[r²SCAN] Cr0.5Ti0.5N (space group Fm-3m, cubic), configurationally random alloy: mean absolute spin magnetic moment within Cr atomic spheres = 2.28 Bohr magnetons, mean absolute spin magnetic moment within Ti atomic spheres = 0.17 Bohr magnetons
[r²SCAN] Fe0.25Mn0.75Al6 (space group Cmcm, orthorhombic), configurationally random alloy: mean absolute spin magnetic moment within Fe atomic spheres = 0.62 Bohr magnetons, mean absolute spin magnetic moment within Mn atomic spheres = 1.36 Bohr magnetons
[r²SCAN] Ni0.254Co0.746 (space group Fm-3m, cubic), configurationally random alloy: mean absolute spin magnetic moment within Co atomic spheres = 1.96 Bohr magnetons, mean absolute spin magnetic moment within Ni atomic spheres = 0.74 Bohr magnetons
[r²SCAN] Y2.5Zr2.5Ge3 (space group P63/mcm), random alloy: mean absolute spin magnetic moment within Zr atomic spheres = 0.14 Bohr magnetons
[r²SCAN] Cr2.5V2.5Si3 (space group I4/mcm, tetragonal), configurationally random alloy: mean absolute spin magnetic moment within V atomic spheres = 0.60 Bohr magnetons, mean absolute spin magnetic moment within Cr atomic spheres = 1.82 Bohr magnetons
[r²SCAN] Zr(Zn0.25V0.75)2 (space group Fd-3m, cubic), configurationally random alloy: mean absolute spin magnetic moment within Zr atomic spheres = 0.15 Bohr magnetons, mean absolute spin magnetic moment within V atomic spheres = 1.06 Bohr magnetons
[r²SCAN+U] V0.375Ge0.625O2 (space group P4_2/mnm, tetragonal), configurationally random alloy: mean absolute spin magnetic moment within V atomic spheres = 0.82 Bohr magnetons
[r²SCAN+U] Ta2V0.5Mg0.5O6 (space group P42/mnm), random alloy: mean absolute spin magnetic moment within V atomic spheres = 2.13 Bohr magnetons
[r²SCAN] Co0.233Rh0.767Al (space group Pm-3m, cubic), configurationally random alloy: mean absolute spin magnetic moment within Co atomic spheres = 0.98 Bohr magnetons
[r²SCAN+U] Sr2V0.75Ru0.25O4 (space group I4/mmm), random alloy (remark: One of its two starts of the spins gave no result, and may have been far lower, so its energies are only upper limits): mean absolute spin magnetic moment within V atomic spheres = 0.76 Bohr magnetons, mean absolute spin magnetic moment within Ru atomic spheres = 1.00 Bohr magnetons
[r²SCAN+U] (Fe0.875In0.125)2O3 (space group R-3c, rhombohedral), configurationally random alloy: mean absolute spin magnetic moment within Fe atomic spheres = 3.90 Bohr magnetons
[r²SCAN+U] Zn0.5Fe0.5V2O4 (space group I4_1/a, tetragonal), configurationally random alloy: mean absolute spin magnetic moment within Fe atomic spheres = 3.33 Bohr magnetons, mean absolute spin magnetic moment within V atomic spheres = 1.50 Bohr magnetons
[r²SCAN+U] Ni1.833Zn1.167V2O8 (space group Cmce, orthorhombic), configurationally random alloy: mean absolute spin magnetic moment within Ni atomic spheres = 1.68 Bohr magnetons
[r²SCAN] Ti3.667V1.333Se4 (space group I4/m, tetragonal), configurationally random alloy: mean absolute spin magnetic moment within Ti atomic spheres = 0.35 Bohr magnetons, mean absolute spin magnetic moment within V atomic spheres = 1.48 Bohr magnetons
[r²SCAN+U] GdTi0.875Ga0.125O3 (space group Pnma, orthorhombic), configurationally random alloy: mean absolute spin magnetic moment within Gd atomic spheres = 6.83 Bohr magnetons, mean absolute spin magnetic moment within Ti atomic spheres = 0.66 Bohr magnetons
[r²SCAN] (Co0.25Ru0.75)2MnSn (space group Fm-3m, cubic), configurationally random alloy: mean absolute spin magnetic moment within Ru atomic spheres = 0.11 Bohr magnetons, mean absolute spin magnetic moment within Co atomic spheres = 1.42 Bohr magnetons, mean absolute spin magnetic moment within Mn atomic spheres = 3.67 Bohr magnetons
[r²SCAN] Sr0.938Ni0.062O (space group Fm-3m, cubic), configurationally random alloy: mean absolute spin magnetic moment within Ni atomic spheres = 1.51 Bohr magnetons
[r²SCAN+U] BiFe0.25Al0.75O3 (space group R3c, rhombohedral), configurationally random alloy: mean absolute spin magnetic moment within Fe atomic spheres = 3.92 Bohr magnetons
[r²SCAN] Mn2.5V2.5SiB2 (space group I4/mcm), random alloy: mean absolute spin magnetic moment within V atomic spheres = 0.32 Bohr magnetons, mean absolute spin magnetic moment within Mn atomic spheres = 2.18 Bohr magnetons, mean absolute spin magnetic moment within Si atomic spheres = 0.06 Bohr magnetons, mean absolute spin magnetic moment within B atomic spheres = 0.07 Bohr magnetons
[r²SCAN] Fe0.75Ti0.25Pt3 (space group Pm-3m, cubic), configurationally random alloy: mean absolute spin magnetic moment within Fe atomic spheres = 3.62 Bohr magnetons, mean absolute spin magnetic moment within Pt atomic spheres = 0.09 Bohr magnetons
[r²SCAN] Co2MnGa0.5Sb0.5 (space group Fm-3m), random alloy: mean absolute spin magnetic moment within Co atomic spheres = 1.06 Bohr magnetons, mean absolute spin magnetic moment within Mn atomic spheres = 3.27 Bohr magnetons, mean absolute spin magnetic moment within Ga atomic spheres = 0.07 Bohr magnetons
[r²SCAN+U] Ni0.5Mg0.5PdF6 (space group R-3, rhombohedral), configurationally random alloy: mean absolute spin magnetic moment within Ni atomic spheres = 1.73 Bohr magnetons
[r²SCAN] (Sr0.25Ca0.75)2CuO3 (space group Immm, orthorhombic), configurationally random alloy: mean absolute spin magnetic moment within Cu atomic spheres = 0.47 Bohr magnetons
[r²SCAN] BaFeIrP2 (space group I4/mmm, tetragonal), configurationally random alloy: mean absolute spin magnetic moment within Fe atomic spheres = 1.59 Bohr magnetons
[r²SCAN+U] (Ni0.875Mg0.125)2GeO4 (space group Fd-3m, cubic), configurationally random alloy: mean absolute spin magnetic moment within Ni atomic spheres = 1.70 Bohr magnetons, mean absolute spin magnetic moment within O atomic spheres = 0.06 Bohr magnetons
[r²SCAN+rVV10] Pb0.875Ni0.125S (space group Fm-3m, cubic), configurationally random alloy: mean absolute spin magnetic moment within Ni atomic spheres = 1.41 Bohr magnetons
[r²SCAN] Ru0.75Ir0.25O2 (space group P4_2/mnm, tetragonal), configurationally random alloy: mean absolute spin magnetic moment within Ir atomic spheres = 0.19 Bohr magnetons, mean absolute spin magnetic moment within Ru atomic spheres = 0.65 Bohr magnetons
[r²SCAN+U] Ni0.5Zn0.5CO3 (space group R-3c, rhombohedral), configurationally random alloy: mean absolute spin magnetic moment within Ni atomic spheres = 1.73 Bohr magnetons
[r²SCAN+U] V1.5Al0.5O3 (space group C2/c), random alloy: mean absolute spin magnetic moment within V atomic spheres = 1.46 Bohr magnetons
[r²SCAN+U] BaCr0.5Co0.5P2O7 (space group P-1, triclinic), configurationally random alloy: mean absolute spin magnetic moment within Co atomic spheres = 2.60 Bohr magnetons, mean absolute spin magnetic moment within Cr atomic spheres = 3.12 Bohr magnetons
[r²SCAN+U] Ni0.25Mn0.75WO4 (space group P2/c, monoclinic), configurationally random alloy: mean absolute spin magnetic moment within Mn atomic spheres = 4.16 Bohr magnetons, mean absolute spin magnetic moment within Ni atomic spheres = 1.72 Bohr magnetons
[r²SCAN+U] Ni0.625Co0.375O (space group Fm-3m, cubic), configurationally random alloy: mean absolute spin magnetic moment within Ni atomic spheres = 1.66 Bohr magnetons, mean absolute spin magnetic moment within Co atomic spheres = 2.58 Bohr magnetons